chalcopyrite CdSiSb₂, vanadium on the silicon site, on 1 of 8 sublattice sites / CAM-B3LYP (remark: doubtful) / computed largest eigenvalue gap in the neighborhood of the Fermi level: 2.378 eV / total spin moment ms of the cell: 1 μB
(001) Ni₂PtCo₃ surface (space group I4₁/amd), t_film = 10.5 Å / SOGGA / DOS near EF (about ±0.2 eV): 1.298 states/eV per atom / max. atomic spin moment ms: 1.934 μB
ZnCaAs (space group C2/m) / TM (remark: doubtful: it includes the strain energy of another functional's geometry) / formation enthalpy: -0.73 eV per atom
MoPdRh7 (space group Imm2) / MACE-MPA-0 (machine-learned potential) / mean atomic volume: 14.5 A^3/atom
Zn₄PtBa (space group Pmma) / r2SCAN meta-GGA / cell length a: 8.012 Å / b lattice parameter: 4.095 Å / unit-cell parameter c: 7.743 Å
Ag₅Pd₄ (space group I4/mmm) / GGA-PBEsol (remark: doubtful) / DOS near EF (about ±0.4 eV): 0.642 states/eV per atom
ZnAuGe (space group F4̄3m), aluminum on the zinc site (Al_Zn), on 1 of 8 sublattice sites / HISS / DOS near EF (about ±0.4 eV): 0.229 states/eV per atom
Mg2Cd3ZnTe6 (space group Cm), Li substituting for Mg (site 1 of 2), 25% Li / HSE06 hybrid DFT / computed electronic gap between occupied and empty levels: 0.000 eV